DFT results

We ran r2SCAN+rVV10 on an SnS-type monolayer of SnSiSeTe (Si and Te above, Sn and Se below) (uniform polarization reversal at fixed lattice, s is the path length over all atoms) (remark: not checked against measurements) and found that its metal-atom polar displacement along the armchair axis (s = 0.7 Å) is -0.16 Å, its metal-atom polar displacement along the armchair axis (s = 0.87 Å) is -0.29 Å and its metal-atom polar displacement along the armchair axis (s = 1.03 Å) is -0.39 Å.